{"formula": "rhombohedral InCdSb", "sg": "R3m", "xc": "PET-OMAD-S (machine-learned potential)", "G_Hill [GPa]": 8.07, "Young's modulus (Voigt–Reuss–Hill average) [GPa]": 22.77, "elastic constant C11 [GPa]": 52.51, "elastic constant C12 [GPa]": 43.10, "elastic constant C13 [GPa]": 35.11, "elastic constant C33 [GPa]": 52.14}
{"formula": "Ca2Sb2O7", "sg": "P21", "xc": "r²SCAN", "lowest optical phonon frequency at Γ (imaginary shown as negative) [cm-1]": 50.08}
{"formula": "In3Ga2P2Bi3", "sg": "R3m", "case": "on the lattice of In3Ga2P2Sb3", "xc": "r²SCAN", "average DOS within approximately ±0.2 eV of the Fermi level [states/eV per atom]": 0.099}
{"formula": "ZnY2Pd3", "sg": "P4/mmm", "xc": "r²SCAN", "remark": "doubtful: the k-mesh, or the interpolation on it, may be too coarse", "lattice parameter a [angstrom]": 3.434, "unit-cell parameter c [angstrom]": 9.652, "mean nearest-neighbour (NN) spacing [angstrom]": 2.851, "shortest Pd–X distance (X in the first shell) [angstrom]": 2.690, "longest Pd bond length in the first coordination shell [angstrom]": 3.002}
{"formula": "Fe3Ni", "sg": "P2/m", "case": "+1% uniaxial strain along [100]", "xc": "MS1", "average DOS within approximately ±0.2 eV of the Fermi level [states/eV per atom]": 0.647, "mean Fermi speed [10⁵ m/s]": 3.892, "spin polarisation near the Fermi level [%]": -51.47, "max. atomic spin moment m_s [μ_B]": 2.635}
{"formula": "trigonal Zr₂Ni₄GaSb", "sg": "P3̄m1", "case": "uniaxial [11̄00] strain of +1%", "xc": "r²SCAN", "lattice parameter a [angstrom]": 4.161, "unit-cell parameter c [angstrom]": 8.155, "crystal density [g/cm³]": 8.325, "mean nearest-neighbour (NN) spacing [angstrom]": 2.529, "shortest Sb–X distance (X in the first shell) [angstrom]": 2.523, "longest Sb bond length in the first coordination shell [angstrom]": 2.531}
{"formula": "cubic In₇Te", "sg": "Fm3̄m", "case": "uniaxial [111] strain of +1.6%", "xc": "PET-OMat-S (machine-learned potential)", "atomic volume [Å3/atom]": 29}
{"formula": "tetragonal RbNaPo", "sg": "P4/nmm", "xc": "WC", "photon energy at which the absorption coefficient reaches 10 μm⁻¹ [eV]": 2.464, "reflectivity at 589 nm [%]": 21.12, "RI at 589 nm": 2.652, "absorption index k at 589 nm": 0.333, "RI at 193 nm": 0.854, "absorption index k at 193 nm": 1.312}
{"formula": "cubic Cs₃LuF₆", "sg": "Fm3̄m", "xc": "SCAN+rVV10", "ΔH_f [eV per atom]": -3.6}
{"formula": "hexagonal RbZnP", "sg": "P6̄m2", "xc": "HSE06", "elastic constant C33 [GPa]": 56.28, "elastic constant C44 [GPa]": 14.71, "isotropic Poisson ratio (VRH)": 0.221, "polycrystalline longitudinal elastic wave velocity v_l [km/s]": 4.360, "transverse acoustic velocity v_T in polycrystalline form [km/s]": 2.611, "Debye temperature derived from elastic moduli [K]": 288.1}
{"formula": "hexagonal TiTaAl", "sg": "P6₃/mmc", "xc": "r²SCAN", "lattice parameter a [angstrom]": 4.586, "unit-cell parameter c [angstrom]": 5.461, "crystal density [g/cm³]": 8.542, "mean nearest-neighbour (NN) spacing [angstrom]": 2.675}
{"formula": "rhombohedral Sr₂LaTaO₆", "sg": "R3̄", "xc": "HSE06+BSE", "remark": "doubtful", "ground-state direct-exciton binding energy [eV]": 1.040, "optical gap (lowest bright exciton) [eV]": 4.675, "photon energy at which the absorption coefficient reaches 10 μm⁻¹ [eV]": 4.661, "reflectivity at 589 nm [%]": 12.27, "RI at 589 nm": 2.078}
{"formula": "tetragonal Zn₂SiO₄", "sg": "I4/mmm", "xc": "PBEsol", "ΔH_f [eV per atom]": -1.7, "expt.": "Zn2SiO4 (R-3): formation enthalpy -1644 kJ/mol"}
{"formula": "tetragonal ordered CuSn₀.₅Si₀.₅P₂", "sg": "I4̄", "xc": "r²SCAN", "atomic volume [Å3/atom]": 19}
{"formula": "tetragonal Sr₂ZrPbO₆", "sg": "I4/m", "case": "using the Sr₂ZrRuO₆ cell parameters", "xc": "TM", "calculated band gap E_g [eV]": 3.3}
{"formula": "tetragonal FeSnAl", "sg": "I4mm", "case": "using the FeGaAl cell parameters", "xc": "MGGAC", "average DOS within approximately ±0.2 eV of the Fermi level [states/eV per atom]": 0.135, "spin polarisation near the Fermi level [%]": 100, "max. atomic spin moment m_s [μ_B]": 1.227}